Calculated properties

rhombohedral LaScO3 (lanthanum scandium oxide) (R3c, rhombohedral), on the lattice of YScO3 | PBEsol | mean nearest-neighbour (NN) spacing: 2.083 Å | mean La-site bond distance (CN = 6): 2.459 Å
In3GaP4 (P-43m), on the lattice of In3GaAs4 | PBEsol | mean nearest-neighbour (NN) spacing: 2.539 Å | mean P-site bond distance (CN = 4): 2.593 Å